DFT results

* ordered GeS0.6Se1.4 [Cm, no. 8]: PBE+D3(BJ) volume 21.4 A^3/atom
* Ga4N3P [P3m1]: PBEsol volume 13.3 A^3/atom